Calculated properties

We ran ωB97M-V//r²SCAN+rVV10 on the reaction OH* + APTES → C9H22NO3Si* + H2O (APTES = (3-aminopropyl)triethoxysilane) on a-Al2O3 with a surface OH coverage of 7.2 per nm² (slab cell with a surface area of 1.11 nm²) (remark: r2SCAN+rVV10 missed its lab check on barriers; a lower path may exist; crowded by its periodic images; one patch of a glass that a learned potential made; the slab has a lower form) and found that its activation energy from the adsorbed state is 1.77 eV and its apparent barrier (transition state vs. separated reactants) is -0.64 eV.
When the reaction BCl3(g) + H* → BCl2* + HCl(g) (exchange with a surface group; the two bonds swap partners) at a surface Si atom on Si(111):H (lateral cell size 1.15 nm²) is calculated with HSE06-D3(BJ)//r²SCAN+rVV10 (remark: not checked against measurements), the energy barrier relative to the adsorbed reactants is 1.56 eV, the ΔE‡ relative to separated reactants is 1.22 eV, the back-reaction barrier from the surface-bound products is 0.95 eV and the overall E_a (max. rise from any state to a later state, incl. desorption) is 1.56 eV.
We ran r²SCAN+rVV10 on the reaction O-H* + Si2Cl6 → O-SiCl3* + SiHCl3 on methylated amorphous SiO2 (a model of SiOCH), with 2.8 Si-CH3 and 1.4 OH per nm² (1.45 nm² cell) (remark: this method missed its lab check on barriers; one patch of a glass that a learned potential made; the slab may have a lower form) and found that its activation energy from the adsorbed state is 1.59 eV and its apparent barrier (transition state vs. separated reactants) is 1.06 eV.
We ran optB88-vdW//r²SCAN+rVV10 on the reaction N-H* + Ru(tmm)(CO)3 → N-Ru(CO)3(tmm·H)* (Ru(tmm)(CO)3 = tricarbonyl(trimethylenemethane)ruthenium) on Si3N4 (amorphous, 4.3 F and 4.3 NH per nm² of surface) (slab cell with a surface area of 1.16 nm²) (remark: r2SCAN+rVV10 missed its lab check on barriers; its edge-sharing tetrahedra may be unusually reactive; one patch of a glass that a learned potential made; the saddle may be that of another motion; the slab has a lower form) and found that its activation energy from the adsorbed state is 1.39 eV and its apparent barrier (transition state vs. separated reactants) is 0.57 eV.
When the reaction EtOH → OEt* + H* (by O-H scission; EtOH = ethanol) on Cu2O(100) with bridging OH at an areal density of 5.6/nm², standing in for copper's native oxide (slab cell with a surface area of 1.43 nm²) is calculated with rev-vdW-DF2//r²SCAN+rVV10 (remark: r2SCAN+rVV10 missed its lab check on barriers), the activation energy from the adsorbed state is 0.70 eV and the apparent barrier (transition state vs. separated reactants) is 0.03 eV.
We ran ωB97M-V//r²SCAN+rVV10 on the reaction SiH3Cl(g) → SiH3* + Cl* (dissociative adsorption) at the two atoms of one dimer (bare Ge and bare Ge) on otherwise H-saturated Si(001)(2×1) (lateral cell area of 2.36 nm²) (remark: r2SCAN+rVV10 missed its lab check on barriers) and found that its activation barrier relative to the adsorbed state is 0.51 eV, its apparent activation energy (TS relative to the separated reactants) is -0.02 eV, its reverse reaction barrier is 1.78 eV and its overall activation energy, largest rise from any state to a later one is 0.51 eV.
When the etch step *Hf + *OH + HF(g) + H2O(g) → *Hf-F + H2O(g) + H2O(g) (HF turning OH into H2O, with H2O as the proton's relay) on aminated monoclinic HfO2 (001), bearing 3.8 bridging NH2 per nm² and 3.8 bridging OH per nm² (A = 1.06 nm² per surface cell) is calculated with r²SCAN+rVV10 (remark: not checked against measurements; a barrierless path may exist; the surface is metastable, as it has a lower form), the activation barrier relative to the adsorbed state is 0.09 eV and the energy of the transition state relative to the isolated reactants is -1.17 eV.
We ran HSE06-D3(BJ)//r²SCAN+rVV10 on the reaction N2(g) → N2* (addition to dangling bonds; one N atom bonds to each site) at an atom of a step's edge and the lower terrace's nearest (bare Si and bare C) on bilayer-stepped 4H-SiC(000-1), otherwise H-saturated (lateral cell area of 2.62 nm²) (remark: r2SCAN+rVV10 missed its lab check on barriers; a barrierless path may exist) and found that its activation barrier relative to the adsorbed state is 0.13 eV, its apparent activation energy (TS relative to the separated reactants) is -0.16 eV, its reverse reaction barrier is 0.64 eV and its overall activation energy, largest rise from any state to a later one is 0.13 eV.
We ran r²SCAN+rVV10 on the reaction Ga(CH3)3(g) → Ga(CH3)2* + CH3* (dissociative adsorption; Ga(CH3)2 goes to the N atom and CH3 to the Ga atom) at two bonded surface atoms (bare Ga and bare N) on clean (10-10) face of Al0.25Ga0.75N (lateral cell area of 1.29 nm²) (remark: this method missed its lab check on barriers; no saddle was found; one random arrangement of the alloy; the barrier from the intact adsorbed state is unknown) and found that its activation barrier from the start of the path is 0.00 eV.
When the reaction O-H* + RuO4 → O* and (RuO4·H)* on amorphous RuO2 film on Ru(0001) bearing 3.8 OH/nm² (model of the native oxide on Ru) (slab cell with a surface area of 1.57 nm²) is calculated with optB88-vdW//r²SCAN+rVV10 (remark: r2SCAN+rVV10 missed its lab check on barriers; a structure isn't fully relaxed; includes a rearrangement of the surface; its electronic state is in doubt; one patch of a glass that a learned potential made; other bonds change too), the activation energy from the adsorbed state is 0.93 eV.
When the ligand transfer F* + SiCl4 → Cl* + SiFCl3, which hands Cl to a top Ca atom (originally bonded to 7 F) on (111) facet of CaF2 (A = 1.52 nm² per surface cell) is calculated with HSE06-D3(BJ)//r²SCAN+rVV10 (remark: r2SCAN+rVV10 missed its lab check on barriers), the activation barrier relative to the adsorbed state is 0.37 eV, the energy of the transition state relative to the isolated reactants is -0.28 eV, the reverse reaction barrier with an intermediate as the initial state is 1.06 eV and the overall activation barrier including product desorption (maximum energy increase from any state to a subsequent one) is 0.59 eV.
When the reaction CoCp2 → C10H9Co* + H* (by C-H scission; CoCp2 = bis(cyclopentadienyl)cobalt) on bare (110) face of tungsten (slab cell with a surface area of 1.13 nm²) is calculated with RPBE//r²SCAN+rVV10 (remark: r2SCAN+rVV10 missed its lab check on barriers; the adsorbed molecule has a nearly broken bond), the activation energy from the adsorbed state is 0.54 eV.